Calculated properties

We ran r2SCAN shifted to the HSE06 gap on Li<sub>2</sub>AmF<sub>6</sub> [P-31m] and found that its n(0) is 1.57, its ε<sub>inf</sub> is 2.47, its refractive index n (λ = 589 nm) is 1.59, its birefringence Δn at long wavelengths is 0.035, its birefringence (λ = 589 nm) is 0.039 and its Abbe's number is 34.